[DFT (r2SCAN)] amorphous In-Ga-Zn oxide (In:Ga:Zn = 3:2:1), O atom (bonded to 2 In and 2 Ga; 2.55 Å from the defect) at interstitial H (charge -1; as a hydroxyl; nearest metals Zn at 2.4 Å, Zn at 2.6 Å, Ga at 2.7 Å, In at 2.7 Å and In at 3.0 Å) (remark: not checked against measurements; a learned potential made the glass; metals trap two of the electrons, and in HSE06 such forms are almost never as stable as charge +1; includes a lasting rearrangement of the glass; without the cell's charged background, about 0.2 eV higher per unit of positive charge; with the core hole its sign may differ): O 1s binding energy shift in the initial-state approximation, relative to the O mean in the pristine film = 0.90 eV, defect-induced initial-state shift in the O 1s binding energy of the same atom = -0.46 eV
[r2SCAN+rVV10] one Cs atom on free-standing monolayer InSe with one Se vacancy in the upper face, where it lands from above, in a periodic sheet of 63 atoms: absolute HOMO level on the vacuum scale, atom side = -3.91 eV, LUMO level, with the atom-side vacuum level as zero = -3.42 eV
[DFT-PBEsol] Hf0.5Zr0.5O2 (polar orthorhombic Pca2₁) doped with Be on 3.12% of the cation sublattice and charge-balanced by vacancies on 1.56% of O sites, biaxially strained (-2%) (111) film, single Zr16Hf15BeO63 SQS, coherent polarization reversal through the tetragonal structure (remark: not checked against measurements; the tetragonal structure is distorted): transition-state energy for polarization switching, relative to the initial polar state = 34.1 meV per formula unit, relative energy of the reversed state (initial state = 0, dopants not redistributed) = 17.2 meV per formula unit, Ps = ΔP/2 along the c axis = 46.3 μC cm⁻²
[r2SCAN+rVV10//rev-vdW-DF2] surface reaction Al(CH3CH(CH2)CH3)2(ads) + NiCl2(ads) → Al(CH3CH(CH2)CH3)2Cl(ads) + NiCl(ads) on Al-terminated NiAl(100) (remark: this method puts whole depositions too far uphill): ΔrE for separately adsorbed species = 0.19 eV
[PBEsol on HSE06 geometries] Si3N4/Al0.25Ga0.75N system (polar Al0.25Ga0.75N orientations), interstitial H (charge -1; 2.6 Å into the Al0.25Ga0.75N from the interface at the metal face (0001) of Al0.25Ga0.75N; nearest its centre are H at 0.0 Å, Al at 1.8 Å and Al at 1.8 Å) in a stack (remark: atoms' shifts narrowly missed their lab check; one small model of the interface): initial-state N 1s XPS shift produced by the defect at a single atomic site 2.4 Å from its center = -0.65 eV, defect-induced Ga 2p core-level binding energy shift (initial-state approximation, mean of 3 atoms at 2.6 Å from the defect centre) = -0.35 eV, defect-induced Ga 2p core-level binding energy shift (initial-state approximation, mean of 4 atoms at 3.7 Å from the defect centre) = -0.45 eV
[RPBE on rescaled r2SCAN geometries (VASP)] Ag [#225], zirconium on a silver site at a coherent twin boundary (CTB) on (111), referenced to the corresponding site in the bulk crystal (remark: not checked against measurements): site energy at 0.0 Å from the fault center (hexagonal stacking) = 0.023 eV, segregation energy in a cubic-stacked layer 2.4 Å from the fault centre = -0.001 eV
[r2SCAN on HSE06 geometries] Si-I, complex formed by a substitutional Se dopant and interstitial Ni, charge +1, spin 1/2, about Cs symmetry, nucleus: Si with 4 Si at 2.35 to 2.36 Å, 9.17 Å from the atom with the most spin (remark: probably depends on the cell's size): spin density integrated over the atom's Voronoi cell = 0.011 electrons
[r2SCAN+rVV10 with HSE06 band edges] orthorhombic Sb2Se3 [Pnma], interstitial C (remark: a lower state may be missing; such peaks were too low in GaN): vertical emission energy for radiative electron capture by the +4 state = 0.55 eV
[RPBE//rev-vdW-DF2] CH3CHO adsorbed on RuAl(110) exposing both Al and Ru atoms (remark: the same calculation in rev-vdW-DF2 missed its lab check): binding energy to the surface (negative if bound) = -0.54 eV, E_f [CH4(g)/H2O(g)/H2(g) reference] = 2.17 eV
[DFT (r2SCAN)] amorphous mixed oxide of indium, gallium and zinc in the atomic proportions 2:1:1, metal with the most spin at an O vacancy holding one H (charge 0; with one electron trapped on metals) (remark: not checked against measurements; a learned potential made the glass; this method's Ga and In couplings were 30 to 70% too small in two measured radicals; the isotropic part lacks core polarization; such forms are almost never the stable ones; some sites may ionize in a larger cell; some sites ionize in HSE06; some sites have a separate and much higher structure than the next lower charge's): mean signed A_iso of ⁶⁹Ga over 5 sites where that is Ga = 2054 MHz, minimum isotropic hyperfine coupling constant of ⁶⁹Ga over 5 sites where that is Ga = 971 MHz, maximum isotropic hyperfine coupling constant of ⁶⁹Ga over 5 sites where that is Ga = 2781 MHz, 1σ scatter of the gallium-69 isotropic hyperfine interaction over 5 sites where that metal is Ga = 739 MHz
[rev-vdW-DF2//r2SCAN+rVV10] amorphous SiO2 with a surface F coverage of 4.1 nm⁻², etch step (*O)SiF3 + CF2(g) → SiF3-CF2-*O (CF2 inserting into the Si-O back bond; once the site has reacted with 2 HF), initial bond lengths at the reacting Si: Si–F 1.56, 1.57 and 1.57, Si–O 1.60 Å, cleaved bond 1.60 Å, 1.45 nm² supercell (remark: not checked against measurements; one patch of a glass that a learned potential made; one site of one small amorphous model; the surface is metastable, as it has a lower form): energy of adsorption before reaction (negative = favourable) = -0.24 eV, relative energy of the product (separated reactants = 0) = -0.41 eV
[DFT (r2SCAN)] VSi2 [#180], boron trapped by the vanadium vacancy (remark: not checked against measurements): common logarithm of the vacancy content per matrix atom that puts half of the B in B–vacancy complexes at 100 °C = -7.2, common logarithm of the vacancy content per matrix atom that puts half of the B in B–vacancy complexes at 400 °C = -4.5, common logarithm of the vacancy content per matrix atom that puts half of the B in B–vacancy complexes at 800 °C = -3.2